Computed values

We ran r2SCAN with semicore states on an In atom (bonded to 5 O at 2.07 to 2.18 Å) in amorphous form of InGaZnO4 (defect-free, quenched sample 2) (remark: such values missed their lab check, which had only other elements; a learned potential made the glass) and found that its quadrupole coupling C_Q of ¹¹⁵In is -175 MHz.